Computed values

Calculations on Y substituting for Al at the (10-14) twin boundary in corundum Al2O3 (substituting for Al 2.7 Å from the boundary plane, charge 0, one solute atom per 0.67 nm²) with DFT (r2SCAN) (remark: not checked against measurements) yield an energy change on moving the solute from a substitutional site in bulk Al2O3 to the segregation site of -0.43 eV.